CsTeSe3 (space group P21/c, no. 14)
functional: r²SCAN
bulk modulus: 14 GPa

Ca2Ba2P3 (space group C2/m, no. 12)
functional: r2SCAN+rVV10
bulk modulus: 41 GPa

AgHf15Si16 (space group Cm, no. 8)
functional: r²SCAN
bulk modulus: 152 GPa

SnO2 (space group P-3m1)
functional: r²SCAN
bulk modulus: 56 GPa
lab value: SnO2 (cassiterite, P42/mnm): bulk modulus = 218 GPa (isothermal)

TlCu2S2 (space group I4/mmm)
functional: r²SCAN
bulk modulus: 47 GPa

Ga24Co11P (space group I4/mmm, no. 139)
functional: r²SCAN
bulk modulus: 127 GPa

B11 AuTi
functional: r²SCAN
bulk modulus: 156 GPa

FeZrGe2 (space group Cmce, no. 64)
functional: r²SCAN
bulk modulus: 130 GPa

AlBaNaH6 (space group F-43m, no. 216)
functional: r²SCAN
bulk modulus: 32 GPa

Ga2Pt3K (space group P6/mmm, no. 191)
functional: r²SCAN
bulk modulus: 127 GPa

Bi2P4O13 (space group C2/c, no. 15)
functional: r2SCAN+rVV10
bulk modulus: 55 GPa

GaCu3Li2 (space group R-3m, no. 166)
functional: r²SCAN
bulk modulus: 81 GPa